At the DFT-r2SCAN level, monoclinic Li7Mn4RhO12 (space group C2) shows a mean bond length between the Rh site and its 6 nearest neighbours of 2.053 Å.